Formula & Case & Functional & Remark & Mean energy of the Sc d level in the conduction band (above the valence band edge) [eV] & Bottom of the Sc d level in the conduction band (above the valence band edge) [eV] & Top of the Sc d level in the conduction band (above the valence band edge) [eV] & Filling of the Sc d level in the conduction band [%] & Share on Sc of the Sc d level in the conduction band [%] \\
\hline
InGaZnO4 (R3m) with Sc on 6.25% of the Zn sites (7.7×10²⁰ cm⁻³) & crystal with Ga and Zn in separate layers, periodic array of neutral dopants, at the undoped r2SCAN lattice, no spin-orbit coupling & r²SCAN & not checked against measurements & 5.29 & 5.20 & 5.44 & 0.0 & 50 \\